crystal & space group & system & theory & calculated band gap [eV] \\
\hline
TiNb & Pm-3m & (110) surface, 9.1 Å film & r²SCAN & 0.00 \\
BaCdCr₂O₈ & No. 119 & - & HSE & 3.62 \\